Simulation summary

According to DD-PBE0, interstitial H in non-crystalline In-Zn oxide of metal ratio In:Zn = 1:1 (remark: a learned potential made the glass; not checked against measurements; leaves out levels buried in the valence band; some of its traps are shallow in r2SCAN, and may ionise in a larger cell) has a standard deviation over sites of the filled Kohn-Sham defect level (charge -1, as a hydroxyl beside two trapped electrons) of 0.40 eV.
According to GGA-PBEsol, randomly distributed substitutional Al on Mo sites in tetragonal Mo₂N in I4₁/amd (concentration 5% on the molybdenum sublattice, 3.1 per 100 sites overall) (remark: the perfect host distorts too; even the perfect host changes shape in PBEsol, so it may not keep this structure) has an RMS atomic displacement from lattice sites of 0.08 Å and a largest principal strain against the perfect crystal at equal volume (in any cell, uncertain by up to 2 points) of 1.9 %.